First-principles data

formula; space group; functional; density [g/cm3]; energy relative to competing phases [meV per atom]; cohesive energy per atom [eV atom⁻¹]; density of states at the Fermi energy [per eV per atom]
Sc3Se3S; #12; r2SCAN+rVV10; 4.40; 1; 5.45; 0.30